{"compound": "a-SiO2 (4.1 OH/nm²)", "system": "MoOCl4 adsorbed on a full inhibitor layer of butylphosphonic acid (bound by BuPO3H2 + OH* → PC4H10O3* + H2O; 3.4 per nm²), supercell area of 1.45 nm²", "method": "transition-state theory on HSE06-D3(BJ)//r2SCAN+rVV10", "remark": "not checked against measurements; one patch of a glass that a learned potential made; the slab has a lower form; with estimated vibrations", "activation energy for molecular desorption from the Arrhenius equation at 400 °C [eV]": 0.70, "lg(k_des/s⁻¹), molecular desorption, T = 250 °C": 9.8, "lg(k_des/s⁻¹), molecular desorption, T = 400 °C": 11.3, "lg(k_des/s⁻¹), molecular desorption, T = 550 °C": 12.3}